[r²SCAN+rVV10] KYZnCl6 [P-31c]: electron density of states mass = 2.0 m_e, effective density of conduction states at 300 K = 7e+19 per cm³, distance to the next conduction band = 0.00 eV, hole mass = 9.4 m_e, hole density of states mass = 15 m_e, effective density of valence states at 300 K = 1.5e+21 per cm³
[r²SCAN+rVV10] C18H15NO4 [P-1]: electron density of states mass = 2.7 m_e, effective density of conduction states at 300 K = 1.1e+20 per cm³, distance to the next conduction band = 0.09 eV, hole mass = 8.5 m_e, hole density of states mass = 6.3 m_e, effective density of valence states at 300 K = 4e+20 per cm³
[DFT (r2SCAN)] NaGeAsO₅ [C2/c, #15]: electron density of states mass = 0.39 m_e, effective density of conduction states at 300 K = 6.1e+18 per cm³, distance to the next conduction band = 2.74 eV, hole mass = 3.1 m_e, hole density of states mass = 5.7 m_e, effective density of valence states at 300 K = 3.4e+20 per cm³
[r²SCAN+rVV10] C₁₅H₁₄N₂O₂ [P1̄, #2]: electron density of states mass = 5.0 m_e, effective density of conduction states at 300 K = 2.8e+20 per cm³, distance to the next conduction band = 0.08 eV, hole mass = 10 m_e, hole density of states mass = 9.6 m_e, effective density of valence states at 300 K = 7.5e+20 per cm³
[DFT (r2SCAN)] Ni₃NbMg₂Sb₃ [Cc, #9]: electron density of states mass = 1.7 m_e, effective density of conduction states at 300 K = 5.8e+19 per cm³, distance to the next conduction band = 0.03 eV, hole mass = 0.76 m_e, hole density of states mass = 1.2 m_e, effective density of valence states at 300 K = 3.4e+19 per cm³
[DFT (r2SCAN)] AlPt₂Zr₂Sb [I4̄2d, #122]: electron density of states mass = 1.3 m_e, effective density of conduction states at 300 K = 3.7e+19 per cm³, distance to the next conduction band = 0.00 eV, hole mass = 2.0 m_e, hole density of states mass = 6.7 m_e, effective density of valence states at 300 K = 4.4e+20 per cm³
[DFT (r2SCAN)] MnMgCa₂Se₄ [P2/m, #10]: electron density of states mass = 1.1 m_e, effective density of conduction states at 300 K = 2.8e+19 per cm³, distance to the next conduction band of its spin = 0.07 eV, hole mass = 1.3 m_e, hole density of states mass = 1.9 m_e, effective density of valence states at 300 K = 6.5e+19 per cm³
[DFT (r2SCAN)] Ba₇NbB₆O₁₈ [R3̄, #148]: electron density of states mass = 17 m_e, effective density of conduction states at 300 K = 1.8e+21 per cm³, distance to the next conduction band of its spin = 0.00 eV, distance to the conduction bottom of the other spin = 0.39 eV, hole density of states mass = 15 m_e, effective density of valence states at 300 K = 1.4e+21 per cm³
[DFT (r2SCAN)] Li₂NaSb₃S₆ [C2/m, #12]: electron density of states mass = 0.47 m_e, effective density of conduction states at 300 K = 8.1e+18 per cm³, distance to the next conduction band = 0.57 eV, hole mass = 1.6 m_e, hole density of states mass = 5.1 m_e, effective density of valence states at 300 K = 2.9e+20 per cm³
[DFT (r2SCAN)] AlHgRbF₆ [P312, #149]: electron density of states mass = 0.89 m_e, effective density of conduction states at 300 K = 2.1e+19 per cm³, distance to the next conduction band = 4.37 eV, hole mass = 15 m_e, hole density of states mass = 19 m_e, effective density of valence states at 300 K = 2e+21 per cm³
[DFT (r2SCAN)] CuCe₂BaS₅ [I4/mcm, #140]: electron density of states mass = 11 m_e, effective density of conduction states at 300 K = 9e+20 per cm³, distance to the next conduction band of its spin = 0.00 eV, distance to the conduction bottom of the other spin = 0.65 eV, hole mass = 35 m_e, hole density of states mass = 18 m_e
[r²SCAN+rVV10] Sc₂TlCsBr₈ [R3̄, #148]: electron density of states mass = 12 m_e, effective density of conduction states at 300 K = 1e+21 per cm³, distance to the next conduction band = 0.00 eV, hole mass = 8.6 m_e, hole density of states mass = 9.4 m_e, effective density of valence states at 300 K = 7.3e+20 per cm³
[r²SCAN+rVV10] ordered W₀.₇₅Mo₀.₂₅TeSe [P3m1, #156]: electron density of states mass = 1.3 m_e, effective density of conduction states at 300 K = 3.6e+19 per cm³, distance to the next conduction band = 0.23 eV, hole mass = 0.83 m_e, hole density of states mass = 1.3 m_e, effective density of valence states at 300 K = 3.9e+19 per cm³
[r²SCAN+U] TlFeMo2O8 [Pnma]: electron density of states mass = 17 m_e, effective density of conduction states at 300 K = 1.8e+21 per cm³, distance to the next conduction band of its spin = 0.00 eV, hole mass = 5.0 m_e, hole density of states mass = 8.7 m_e, effective density of valence states at 300 K = 6.4e+20 per cm³
[r²SCAN+U] MnCo₃MgO₈ [C2, #5]: electron density of states mass = 2.1 m_e, effective density of conduction states at 300 K = 7.6e+19 per cm³, distance to the next conduction band of its spin = 0.14 eV, hole mass = 4.3 m_e, hole density of states mass = 4.1 m_e, effective density of valence states at 300 K = 2.1e+20 per cm³
[r²SCAN+rVV10] C₇H₇N₅ [P2₁/c, #14]: electron density of states mass = 2.9 m_e, effective density of conduction states at 300 K = 1.3e+20 per cm³, distance to the next conduction band = 0.00 eV, hole mass = 7.7 m_e, hole density of states mass = 8.7 m_e, effective density of valence states at 300 K = 6.4e+20 per cm³
[r²SCAN+rVV10] H14SiC4N2F6 [P-1]: electron density of states mass = 1.7 m_e, effective density of conduction states at 300 K = 5.3e+19 per cm³, distance to the next conduction band = 0.84 eV, hole mass = 8.1 m_e, hole density of states mass = 9.8 m_e, effective density of valence states at 300 K = 7.7e+20 per cm³
[DFT (r2SCAN)] SrLa4Si3O13 [P63]: electron density of states mass = 6.3 m_e, effective density of conduction states at 300 K = 4e+20 per cm³, distance to the next conduction band = 0.00 eV, hole mass = 2.6 m_e, hole density of states mass = 4.0 m_e, effective density of valence states at 300 K = 2e+20 per cm³
[r²SCAN+rVV10] KPrGeSe4 [P21]: electron density of states mass = 2.9 m_e, effective density of conduction states at 300 K = 1.2e+20 per cm³, distance to the next conduction band = 0.25 eV, hole mass = 0.72 m_e, hole density of states mass = 1.7 m_e, effective density of valence states at 300 K = 5.5e+19 per cm³
[r²SCAN+rVV10] HgLiRbBr₄ [P2₁/m, #11]: electron density of states mass = 0.57 m_e, effective density of conduction states at 300 K = 1.1e+19 per cm³, distance to the next conduction band = 0.52 eV, hole mass = 1.3 m_e, hole density of states mass = 3.0 m_e, effective density of valence states at 300 K = 1.3e+20 per cm³
[DFT (r2SCAN)] La2CuGaS5 [Cmc21]: electron density of states mass = 1.7 m_e, effective density of conduction states at 300 K = 5.6e+19 per cm³, distance to the next conduction band = 0.16 eV, hole mass = 1.4 m_e, hole density of states mass = 2.1 m_e, effective density of valence states at 300 K = 7.6e+19 per cm³
[r²SCAN+rVV10] Ba₃Br₅Cl [C2/c, #15]: electron density of states mass = 1.4 m_e, effective density of conduction states at 300 K = 4.2e+19 per cm³, distance to the next conduction band = 0.00 eV, hole mass = 1.1 m_e, hole density of states mass = 2.2 m_e, effective density of valence states at 300 K = 8.2e+19 per cm³
[r²SCAN+rVV10] HgPSeS2 [P-1]: electron density of states mass = 0.56 m_e, effective density of conduction states at 300 K = 1e+19 per cm³, distance to the next conduction band = 0.95 eV, hole mass = 0.98 m_e, hole density of states mass = 1.1 m_e, effective density of valence states at 300 K = 3e+19 per cm³
[r²SCAN+U] Co₂Fr₃F₇ [I4/mmm, #139]: electron density of states mass = 45 m_e, effective density of conduction states at 300 K = 7.5e+21 per cm³, distance to the next conduction band of its spin = 0.00 eV, hole mass = 16 m_e, hole density of states mass = 14 m_e, effective density of valence states at 300 K = 1.3e+21 per cm³